First-principles data

formula  system  functional  remark  IR intensity per cell from the dynamic dipole normal to the surface [km/mol]
α-cristobalite SiO2(101) surface with 4.9 single silanol groups per nm²  band of the O-H stretch of hydrogen-bonded OH bonded to Hf (one mode per cell) at the reacting site before the step O-Hf(C5H5)(NMe2)(OH)* + H2O → O-Hf(C5H5)(OH)2* + HNMe2 (earlier: HfCp(NMe2)3 binds at O-H and loses NMe2 as HNMe2, then H2O replaces the grafted group's NMe2 with OH, releasing HNMe2), 1.6 nm² cell  r2SCAN+rVV10  not checked against measurements  35